ScGe2 (space group Cmcm)
functional: AM05
remark: doubtful
density of states N(E) averaged over approximately E_F ± 0.4 eV: 0.407 states/eV per atom

Al4Zr2C5 (space group R-3m), Ru substituting for Zr, 1 in 8
functional: DFT (PBEsol)
density of states N(E) averaged over approximately E_F ± 0.4 eV: 0.221 states/eV per atom

Y2HfP3 (space group C2/m)
functional: BEEF-vdW
density of states N(E) averaged over approximately E_F ± 0.4 eV: 0.264 states/eV per atom

Ba2LaPd4Sn3 (space group C222), Cs at the Ba position (Cs_Ba), substitution level 1/6
functional: DFT (PBEsol)
density of states N(E) averaged over approximately E_F ± 0.4 eV: 0.611 states/eV per atom

NiZr (space group I4/mmm)
functional: r2SCAN meta-GGA
density of states N(E) averaged over approximately E_F ± 0.4 eV: 1.018 states/eV per atom

Co3Ag2 (space group P3m1), Ni at the Co position (Ni_Co) (site 5 of 6), with 5.56% nickel
functional: DFT (PBEsol)
density of states N(E) averaged over approximately E_F ± 0.4 eV: 0.882 states/eV per atom
degree of spin polarisation around E_F: -58.94 %
total spin magnetic moment of the cell: 28.52 μB
highest spin magnetic moment among all atomic sites: 1.761 μB

Zr2C (space group P-3m1)
functional: rev-vdW-DF2
density of states N(E) averaged over approximately E_F ± 0.4 eV: 0.848 states/eV per atom

Sc4PTeS2 (space group Imma)
functional: optB88-vdW
density of states N(E) averaged over approximately E_F ± 0.4 eV: 0.528 states/eV per atom